Zr3Au2In in No. 123, neutral missing zirconium atom (VZr) (next to 4 Au, 4 In and 4 Zr), supercell of 24 atoms by HSE06 hybrid DFT => density of states within about 0.4 eV of the Fermi energy 0.773 states/eV per atom
V2Pd3 in No. 63, (001) facet, 6.5 Å thin film by GGA-PBEsol (remark: doubtful) => surface energy γ 2.0 J m⁻²
RuTlTeO6 in No. 149 by GGA-PBEsol => density of states within about 0.2 eV of the Fermi energy 0.335 states/eV per atom, spin polarisation of the electronic states near the Fermi level -37.85 %, isotropic shear modulus μ (Hill approximation) 31.78 GPa, E_VRH 76.61 GPa, c11 202.5 GPa, c12 90.61 GPa
BaCuGa3 in I4mm, (100) surface, 6.6 Å film by r2SCAN meta-GGA => work function 3.3 eV
BaSrNb4O12 in No. 10 by r2SCAN meta-GGA (remark: doubtful) => reciprocal of the direction-averaged inverse hole effective mass 1.786 m₀
W4B3 in No. 12 by WC (remark: doubtful: it includes the strain energy of another functional's geometry) => ΔH_f -0.3 eV atom⁻¹
CrB-type MnB, (100) facet, 4.4 Å thin film by PET-OMat-S (machine-learned potential) => surface energy γ 3.3 J m⁻²
In3Ga2P2Sb3 in No. 160, (11-20) facet, 4.3 Å thin film by r2SCAN meta-GGA => ionisation energy 5.3 eV
RhPd5 in Cmmm, (010) surface, 11.6 Å film by PET-OMAD-S (machine-learned potential) => surface energy γ 1.7 J m⁻²
LaZnAl in Pnma, neutral Al vacancy, 24-atom cell, from the pure elements by MACE-MPA-0 (machine-learned potential) => formation energy E_f 1.5 eV
TaRu2Fe in No. 225, neutral iron-on-tantalum antisite (FeTa), supercell of 32 atoms by r2SCAN meta-GGA => spin polarisation of the electronic states near the Fermi level -12.80 %, total spin magnetic moment of the cell 41.58 Bohr magnetons, maximum site-projected spin moment 3.413 Bohr magnetons
Mg12InSn3 in P4/mmm, neutral Mg vacancy (site 5 of 5), 32-atom cell, from the pure elements by GGA-PBEsol (remark: doubtful) => formation energy E_f 0.7 eV
NbO2 in No. 14, (001) facet, 10.1 Å thin film by DFT-LDA (remark: doubtful: it includes the strain energy of another functional's geometry) => surface energy γ 1.2 J m⁻²
Ga6Al2N5P3 in No. 8, neutral copper at an interstitial site (Cu_{i}), supercell of 32 atoms by HSE06 hybrid DFT => density of states within about 0.4 eV of the Fermi energy 0.075 states/eV per atom
CrMnRh6 in No. 123 by r2SCAN meta-GGA => net spin moment 0.6 Bohr magnetons per atom
Ag6InSn in No. 187 by optPBE-vdW => density of states within about 0.4 eV of the Fermi energy 0.307 states/eV per atom
YPt4Ge in Pmma, (001) surface, 6.8 Å film by r2SCAN meta-GGA => work function 3.6 eV
Ag2Zn2Sn in P4/mbm, (101) surface, 10.7 Å film by GGA-PBEsol => calculated electronic band gap 0.0 eV
Hf6Ir5Rh in No. 2 by AM05 => density of states within about 0.4 eV of the Fermi energy 0.473 states/eV per atom
In3GaNAs3 in Cm, (010) surface, 6.0 Å film by HSE12s => calculated electronic band gap 1.2 eV
K3NbSe2Te2 in No. 42, (110) facet, 12.1 Å thin film by HSE06 hybrid DFT => calculated smallest valence-to-conduction band gap at the same k-point 2.164 eV
Ag2Zn3Al2 in C2/m by mBEEF => density of states within about 0.4 eV of the Fermi energy 0.301 states/eV per atom
CdHg2S2Se in No. 5, neutral cadmium self-interstitial (Cd_{i}), supercell of 24 atoms by r2SCAN+D3(BJ) => calculated energy of the lowest unoccupied state relative to the highest occupied state 0.161 eV
WPt6Ag in No. 123, magnesium substitutional on silver (MgAg), 1 in every 4 substituted by AM05 => density of states within about 0.4 eV of the Fermi energy 0.661 states/eV per atom
ScTi2Al4 in No. 139, neutral missing titanium atom (VTi), 28-atom simulation cell, with respect to the elemental phases by DFT-LDA (remark: doubtful: it includes the strain energy of another functional's geometry) => formation energy E_f 2.6 eV
cadmoselite (CdSe), chromium substitutional on cadmium (CrCd), 1 in every 18 substituted by r2SCAN meta-GGA => total spin magnetic moment of the cell 4 Bohr magnetons, maximum site-projected spin moment 3.651 Bohr magnetons
Ti2CSb in R-3m by GGA-PBEsol => density of states within about 0.2 eV of the Fermi energy 0.840 states/eV per atom, mean Fermi velocity ⟨v_F⟩ 3.833 10⁵ m/s
Rh3Zn in No. 194 by r2SCAN meta-GGA => length of lattice vector a 5.361 angstrom, cell parameter along the c axis 4.387 angstrom
Ra2TeF2 in No. 139, (100) facet, 8.9 Å thin film by HSE06 hybrid DFT => calculated smallest valence-to-conduction band gap at the same k-point 0.946 eV
GeSe2 in No. 12, iodine substitutional on selenium (ISe), 1 in every 24 substituted by DD-r2SCANH => calculated widest DOS gap near the Fermi level E_F 1.085 eV, total spin magnetic moment of the cell 1 Bohr magnetons, maximum site-projected spin moment 0.131 Bohr magnetons; vs measured: undoped GeSe2 (amorphous): optical gap 2.24 eV (298 K, approximate)
rock-salt PuSe, hafnium substitutional on plutonium (HfPu), 1 in every 16 substituted by GGA-PBEsol => length of lattice vector a 5.739 angstrom, average distance from the dopant site to its 6 nearest neighbors 2.789 angstrom, relative change in volume per atom -1.541 %
Sr2MnTe2F2 in No. 115, neutral strontium-on-manganese antisite (SrMn), supercell of 28 atoms by r2SCAN meta-GGA => mean outward relaxation of the nearest neighbours around the defect 0.289 angstrom, max. displacement of host atoms 0.322 angstrom